[PBE+D3] RbK2Cl3 (I4/mmm), (1 1 0) facet, thickness t = 12.7 Å (remark: doubtful: it includes the strain energy of another functional's geometry): γ_surf = 0.21 J/m^2
[WC] Au2K2GeSe4 (Fddd), (0 0 1) facet, thickness t = 11.8 Å (remark: doubtful: it includes the strain energy of another functional's geometry): γ_surf = 0.23 J/m^2